First-principles data

ωB97M-V/SMD//B3LYP-D4 with no outer waters run on [Y(C2HO4)(H2O)6]²⁺(aq), square antiprismatic, singlet, ligand bound by 2 carboxyl O, protonated at carboxyl O; ligand, in any protonation state: oxalate finished: lowest Wiberg bond order from Y to the ligand's carboxyl O = 0.27, highest Wiberg bond order from Y to the ligand's carboxyl O = 0.37, lowest Wiberg bond order from Y to water = 0.31, highest Wiberg bond order from Y to water = 0.33